Computed values

Compound & Symmetry & System & Method & Remark & Result \\
\hline
bare tungsten(110) & - & reaction Hf(NEtMe)4 → Hf(NEtMe)3* + NEtMe* (Hf(NEtMe)4 = tetrakis(ethylmethylamido)hafnium) at a full inhibitor layer of pyridine (bound by pyridine → C5H4N* + ½ H2; 4.7 per nm²), less one molecule per cell,, 1.48 nm² cell, gas at 10 Pa & transition-state theory on r2SCAN+rVV10 & not checked against measurements; from a constrained structure, not a true saddle; with estimated vibrations & log10 of the prefactor of the reaction from the adsorbed state in s⁻¹ (250 °C) 9.6; log10 of the rate constant of the reaction from the adsorbed state in s⁻¹ (250 °C) -23.1 \\
homogeneous gas reaction in which RhCl(CO)₂ oxidatively adds HI to afford RhHClI(CO)₂ & - & - & transition-state theory with Eckart tunneling on r2SCAN-D4//ωB97X-D3(BJ) & the same calculation in ωB97M-V missed its lab check on rates; in ωB97M-V at 300 °C it's limited by collisions, so only an upper bound; overstated, as the saddle lies below the reactants; may be far slower at low pressure & log10 of the rate constant in cm³ molecule⁻¹ s⁻¹ (100 °C, high-pressure limit) -9.6; log10 of the rate constant in cm³ molecule⁻¹ s⁻¹ (200 °C, high-pressure limit) -9.6; log10 of the rate constant in cm³ molecule⁻¹ s⁻¹ (300 °C, high-pressure limit) -9.5; log10 of the rate constant in cm³ molecule⁻¹ s⁻¹ (400 °C, high-pressure limit) -9.6 \\
amorphous Ta₂O₅ with 4.7×10¹⁴ OH/cm² & - & reaction O-H* + O-Hf(NMe2)3* → (O)2Hf(NMe2)2* + HNMe2 (later ligand exchange; following O-H* + Hf(NMe2)4 → O-Hf(NMe2)3* + HNMe2; the grafted Hf is bonded to one O and one OH of the surface), 1.27 nm² cell & transition-state theory on RPBE//r2SCAN+rVV10 & r2SCAN+rVV10 missed its lab check on barriers; one patch of a glass that a learned potential made; the products lie above the transition state & log10 of the rate constant of crossing the barrier in s⁻¹ (from the start of the path, 100 °C) 4.3; log10 of the rate constant of crossing the barrier in s⁻¹ (from the start of the path, 200 °C) 6.1; log10 of the rate constant of crossing the barrier in s⁻¹ (from the start of the path, 300 °C) 7.3; log10 of the rate constant of crossing the barrier in s⁻¹ (from the start of the path, 400 °C) 8.1 \\
bilayer of PtSSe (S-Pt-Se from the bottom) on H-MoTe2 in AbA CaB stacking & - & sites lettered from the bottom, anions in capitals, strained to a common lattice & HSE06-D3(BJ) on r2SCAN+rVV10 geometries & not checked against measurements; sensitive to the layer spacing, which this method didn't relax & energy relative to AbA BcA stacking 38.57 meV per unit cell \\
surface step CH₃N(ads) → CH₂N(ads) + H(ads) on CsCl-structured RuSi(110) with mixed Ru/Si termination & - & - & optB88-vdW//rev-vdW-DF2 & not checked against measurements & reaction energy (each species adsorbed separately) 0.31 eV \\
alpha-alumina & R3̄c & aluminum–oxygen divacancy (V(Al)–V(O)), in its lowest form at each charge & HSE06 hybrid DFT & the supercell may bias an open shell's anisotropy; not checked against measurements & lowest principal value of the elastic dipole (positive if it expands the crystal) (charge 0) 1.8 eV; middle principal value of the elastic dipole (positive if it expands the crystal) (charge 0) 6.4 eV; highest principal value of the elastic dipole (positive if it expands the crystal) (charge 0) 11.2 eV \\
an extra Au atom in amorphous As2Se3 & - & charge +1, Fermi level at mid-gap, mean over cells' lowest sites & DD-PBE0 on r2SCAN geometries & not checked against measurements; a learned potential made the glass; the guest binds to a flaw of the glass in some cells & solution energy (against a free Au atom) -2.75 eV \\
gaseous Hf(NMe2)(OH)3 & - & name: (dimethylamido)trihydroxohafnium & ωB97M-V//ωB97X-D3(BJ) & - & change in the cation's energy on relaxing from the neutral's geometry -0.60 eV \\
monoclinic HfO2 & P21/c & Te on O's site, on the O site with 3 Hf neighbours at a mean 2.08 Å, net spin 1 μB at charge +1 and 0 μB at charge 0 & r2SCAN meta-GGA & it has rearranged away from the named sites; one charge is never the lowest (negative U); such values missed their lab check & relaxation energy (charge +1, from the geometry of charge 0) 0.90 eV; Huang Rhys factor (charge +1, from the geometry of charge 0) 32; effective phonon energy (charge +1, along the +1/0 configuration coordinate) 21 meV; relaxation energy (charge 0, from the geometry of charge +1) 1.03 eV; Huang Rhys factor (charge 0, from the geometry of charge +1) 36; effective phonon energy (charge 0, along the +1/0 configuration coordinate) 23 meV \\
isolated Mo adatom on Cu(100) with 25% Si in the top layer & - & - & RPBE & the same calculation in r2SCAN+rVV10 missed its lab check on metal adatoms; the adatom is metastable, as it's lower once it enters or rearranges the surface; functionals disagree on its spin; the added element's arrangement is assumed & adsorption energy from the free atom (negative if bound) -2.503 eV \\
Ir on Ti's site in amorphous Ti35Al15N50 & - & mean over sites & RPBE on r2SCAN geometries & not checked against measurements; a learned potential made the glass; some hops don't start from their lowest state; some hops differ from the host atom's; sites were chosen for an easy hop of the host's atom & binding energy to a neighbouring Ti vacancy (positive if they attract) 0.02 eV; activation energy of the vacancy hop relative to Ti's own (barrier difference less binding) 0.01 eV \\
non-crystalline In–Ga–Zn oxide with [In]:[Ga]:[Zn] = 2:2:1 & - & O atom (bonded to 1 In and 2 Ga at 1.79 to 2.20 Å), defect-free, quenched sample 1 & r2SCAN with semicore states & such values missed their lab check; a learned potential made the glass & quadrupole coupling C_Q of ¹⁷O 4.98 MHz \\
orthorhombic Ba₃Ge₅ & Cmcm & r2SCAN structure, axes b < a < c & GGA-PBEsol & - & ballistic conductance per area (across the (001) plane) 0.213 ×10¹⁵ S/m²; ballistic conductance per area (across the (100) plane) 0.183 ×10¹⁵ S/m²; ballistic conductance per area (across the (010) plane) 0.186 ×10¹⁵ S/m²; ballistic conductance per area (across the (110) plane) 0.199 ×10¹⁵ S/m²; ballistic conductance per area (across the (101) plane) 0.209 ×10¹⁵ S/m²; ballistic conductance per area (across the (011) plane) 0.213 ×10¹⁵ S/m² \\
C₂H₆* → 2 CH₃* on Si-terminated NiSi₂(111) & - & - & r2SCAN+rVV10//rev-vdW-DF2 & not checked against measurements & reaction energy (each species adsorbed separately) -1.31 eV \\
one Br atom on suspended graphene with a hexagonal hexavacancy whose 6 edge carbons are substituted with O & - & where it lands & RPBE-D3(0) on r2SCAN+rVV10 geometries & - & net spin moment 1 μB \\
clean Si(100)-p(2×2) with buckled dimers & - & etch step (*Si)2(*SiF)SiF → (*Si)2SiF2 + *Si (F moving from its neighbour; once the site has reacted with 1 F2), 1.18 nm² cell & r2SCAN+rVV10 & this method missed its lab check on barriers & activation barrier 1.93 eV; reverse barrier 0.38 eV \\
Ni(tmeda)(CH3)Cl adsorbed on Ni(111) & - & tmeda: tetramethylethylenediamine & rev-vdW-DF2 & - & shortest bond from adsorbate Ni to surface Ni 2.44 Å; shortest bond from adsorbate C to surface Ni 2.06 Å; shortest bond from adsorbate H to surface Ni 1.75 Å; shortest bond from adsorbate Cl to surface Ni 2.25 Å; Ni-C bond length within the adsorbate 1.95 Å; C-H bond length within the adsorbate 1.19 Å \\
In-Zn-O in the amorphous phase (In:Zn at. ratio 1:5) & - & In atom (bonded to 5 O; 2.88 Å from the defect) at an O vacancy holding two H (charge +2; as one H on metal and a hydroxyl; the missing O was bonded to 3 In; nearest metals In at 2.1 Å, In at 2.2 Å, In at 2.9 Å, Zn at 3.5 Å and In at 3.6 Å) & r2SCAN meta-GGA & such values missed their lab check, which had only other elements; a learned potential made the glass & quadrupole coupling C_Q of ¹¹⁵In 270 MHz; field-gradient asymmetry η 0.28 \\
gaseous GaMe3(C2H4) & - & name: (ethylene)trimethylgallium & ωB97X-D3(BJ) & - & Hirshfeld charge on the Ga atom 0.43 e; Hirshfeld charge on each methyl ligand -0.20 e; Hirshfeld charge on the ethylene ligand 0.16 e \\
germanium & - & As–As complex (As(Ge)–As(Ge)), at the measured lattice, charge 0, atom: As with 3 Ge at 2.47 Å, part of the defect & r2SCAN meta-GGA & - & Bader charge of As (ground state) -0.33 e \\
La-substituted wurtzite AlN (16.7% cation-site substitution) & - & (0001) film at -3% biaxial strain, one quasi-random Al40La8N48 cell, single domain & r2SCAN+rVV10 & this method missed its lab check & piezoelectric constant d33,f of a clamped film (along its normal) 2.15 pm/V \\
surface reaction SiH₂N(CH₃)₂(ads) → SiHN(CH₃)₂(ads) + H(ads) on ScSi(010) with mixed Sc/Si termination (c < a < b) & - & - & optB88-vdW//rev-vdW-DF2 & not checked against measurements; the program warned about an electronic state & reaction energy (each species adsorbed separately) -0.15 eV \\
amorphous MoO3 with 4.1 OH per nm² (a model of molybdenum's native oxide) & - & reaction Ru(dmbd)(CO)3 → C9H9O3Ru* + H* (by C-H scission; Ru(dmbd)(CO)3 = tricarbonyl(2,3-dimethylbutadiene)ruthenium), 1.46 nm² cell, gas at 10 Pa & transition-state theory on rev-vdW-DF2//r2SCAN+rVV10 & this method missed its lab check on sticking probabilities; a by-product's leaving isn't counted; an electron probably moves on adsorption; from a constrained structure, not a true saddle; one patch of a glass that a learned potential made; the product can fall back, so it assumes a further step that takes 1 s; with estimated vibrations & log10 of the net rate per site in s⁻¹, ignoring competing reactions (150 °C) -10.5; log10 of the net rate per site in s⁻¹, ignoring competing reactions (250 °C) -11.3; log10 of the net rate per site in s⁻¹, ignoring competing reactions (350 °C) -11.8; log10 of the net rate per site in s⁻¹, ignoring competing reactions (450 °C) -12.2 \\
NH₂/NH-terminated amorphous Si₃N₄ (4.3 NH₂/nm², 4.3 NH/nm²) & - & reaction [C2F3O2]* + HfCp(NMe2)3 → NMe2* + [C2F3O2]Hf(C5H5)(NMe2)2 (HfCp(NMe2)3 = (cyclopentadienyl)tris(dimethylamido)hafnium) at a full inhibitor layer of CF3COOH (bound by CF3COOH + NH2* → C2O2F3* + NH3; 3.4 per nm²), 1.16 nm² cell, gas at 10 Pa & transition-state theory on optB88-vdW//r2SCAN+rVV10 & not checked against measurements; a higher saddle may lie on the way; its edge-sharing tetrahedra may be unusually reactive; one patch of a glass that a learned potential made; the slab has a lower form; with estimated vibrations & log10 of the rate constant of the reaction from the adsorbed state in s⁻¹ (250 °C) -17.5 \\